Calculated properties

1. F-loss channel forming SnCl2⁻ in DEA to gaseous SnFCl2: B2GP-PLYP-D3(BJ)//ωB97X-D3(BJ) (remark: not checked against measurements) thermochemical onset at 0 K 1.21 eV
2. wurtzite beryllia, Ru_Be defect: DD-RSH-CAM (remark: less sure for a partly filled d or f shell; a charge may not be stable; the host's gap may be too wide) E(2-/-) - E_VBM 9.56 eV, E_CBM - E(2-/-) 2.11 eV, E(3-/2-) - E_VBM 9.76 eV, E_CBM - E(3-/2-) 1.91 eV
3. W atom dissolved interstitially in amorphous Ru70Ta30, relaxed from the largest voids, mean over sites: DFT-r2SCAN (remark: a learned potential made the glass) Bader charge of W at its equilibrium site 0.49 e, QTAIM atomic volume of W at the equilibrium position 14.8 Å3, local magnetic moment of W in the relaxed position 0.0 Bohr magnetons, d_NN of W at its relaxed site 2.43 Å
4. an interstitial O2 molecule in amorphous In-Ga-Zn oxide (In:Ga:Zn = 2:1:2), at a site beside a void where it rests at charge 0 as a triplet O2 molecule, with O bonded to Zn at 2.36 Å, and O bonded to no metal: DFT-r2SCAN (remark: a learned potential made the glass; not checked against measurements, and a related check on crystals missed; one site in one model) E_CBM - E(2-/0) 0.03 eV
5. ZB indium(III) phosphide, (Va_In + Va_P) complex, charge -1, spin 1/2, about C3v symmetry, nucleus: P with 4 In at 2.53 to 2.61 Å, 2.53 Å from the atom with the most spin, mean of 6 alike: DD-PBE0 on HSE06 geometries (remark: this charge is never the stable one) Voronoi spin population of the atom 0.019 electrons
6. C (carbon) (space group Fd-3m, cubic), Cl_C defect, in its lowest form at each charge: DFT-HSE06 (remark: the spin is unsure) P_min (q = +1, E_F at VBM), lowest principal value of the elastic dipole tensor P_ij (P > 0 for expansion) 22.2 eV, elastic dipole tensor, middle principal component, q = +1, E_F at VBM, positive if the defect expands the lattice 37.1 eV, highest principal component of the elastic dipole tensor, P_max (charge state +1, Fermi level at the valence band maximum, positive for expansion of the host) 37.6 eV
7. bare Mo(110), reaction MoCl5 → MoCl4* + Cl* at a full inhibitor layer of butanethiol (bound by BuSH → C4H9S* + ½ H2; 5.9 per nm²), 1.54 nm² cell, gas at 10 Pa: transition-state theory on rev-vdW-DF2//r2SCAN+rVV10 (remark: not checked against measurements; each molecule is taken to wait as the bound ion; from a constrained structure, not a true saddle; its electronic state is in doubt; the adsorbed precursor is ionized, so this holds only at about one per cell; the inhibitors move aside, over an unknown barrier; the product can fall back, so it assumes a further step that takes 1 s; the top may be a constrained point on the way into the layer; with estimated vibrations) log10 of the site-normalized net reaction rate in s⁻¹ at 250 °C, with competing channels neglected -9.4, log10 of the site-normalized net reaction rate in s⁻¹ at 400 °C, with competing channels neglected -7.5, log10 of the site-normalized net reaction rate in s⁻¹ at 550 °C, with competing channels neglected -7.7
8. product complex for the gas-phase silylation reaction NbF5 + SiHCl3 → Nb(SiCl3)F4 + HF, singlet: ωB97X-D3(BJ) Nb-F internuclear distance for the bond broken in going from reactants to products 2.35 Å, niobium-fluorine bond order from Mayer analysis for the bond that the reaction breaks 0.24, H-Si internuclear distance for the bond broken in going from reactants to products 2.65 Å, hydrogen-silicon bond order from Mayer analysis for the bond that the reaction breaks 0.00, distance between the Nb and Si atoms that become bonded in the reaction 2.66 Å, Mayer bond order of the Nb–Si bond formed in the reaction 0.88